Simulation summary

Calculations on rhombohedral FeNbO6Pb2 [R3] with r2SCAN+U yield a heat of formation of -2.03 eV per atom.
With DFT (r2SCAN), we obtain for cubic HoS8Tm6 [Fm-3m] (remark: 4f moments left out) a total magnetic moment per atom of 0.00 Bohr magnetons per atom.
With r2SCAN+U, we obtain for rhombohedral Mg4O5V [R-3m] a heat of formation of -2.86 eV per atom.
Calculations on Heusler Ni2ScSn with DFT (r2SCAN) yield a total magnetic moment per atom of 0.00 Bohr magnetons per atom.
Calculations on orthorhombic Ca2O4V [Pbam] with r2SCAN+U yield a shear modulus of 80 GPa and a tensile modulus of 203 GPa.
With r2SCAN+rVV10, we obtain for rhombohedral NaTaO3 (sodium tantalate) [R3c] a shear modulus of 76 GPa and a tensile modulus of 195 GPa.
Calculations on triclinic S48Sb17Sc15 [P1] with DFT (r2SCAN) yield a total magnetic moment per atom of 0.00 Bohr magnetons per atom.
With r2SCAN+rVV10, from the Fermi surface, we obtain for cubic KMoO3 [Pm-3m] an average plasma frequency of 5.14 eV.
Calculations on monoclinic Cd2MgSb4Zn [P21] (temperature: 600, bands: hse06, carriers: electrons, doping: 19) with AMSET without the carriers' screening of phonons (r2SCAN's bands fitted to HSE06's, with spin-orbit coupling) yield an electron mobility at 600 K (AMSET) of 180 cm²/Vs, an electron mobility μ_e at 600 K along the second-highest-mobility axis (AMSET) of 184 cm²/Vs, a POP share of the total electron scattering rate at 600 K (pure crystal) of 93 %, an intrinsic electron–polar-phonon scattering rate at 600 K of 37.5 per ps, an AMSET-calculated mobility at 600 K for an electron concentration of 10¹⁹ cm⁻³ of 153 cm²/Vs and an electrical conductivity at an electron concentration of 10¹⁹ cm⁻³ and 600 K (AMSET) of 245 S/cm.
With DFT (r2SCAN), we obtain for orthorhombic BaO8Ta3 [Cmmm] a total magnetic moment per atom of 0.00 Bohr magnetons per atom.
With phonons at Γ and the response to a field (r2SCAN+rVV10), we obtain for AuGaSe2 [Ibam] (temperature: 600, bands: hse06, carriers: holes, doping: 19) a static relative permittivity supplied to AMSET of 9.7 and an effective POP energy of 30 meV.
With rev-vdW-DF2, we obtain for rhombohedral N2NaW [R-3m] a heat of formation of -0.51 eV per atom.